CH3CH2I(ads) on Cu(111) by rev-vdW-DF2 → nearest-neighbour I_ads–Cu_surf distance 2.76 Å, C–H bond length in the adsorbate 1.10 Å, r(C–C) within the adsorbate 1.50 Å, C–I bond length in the adsorbate 2.23 Å